PBEsol gives In2Ga2P3Sb in Amm2 (Pm order) an energy relative to the Amm2 order of 4.079 meV/atom.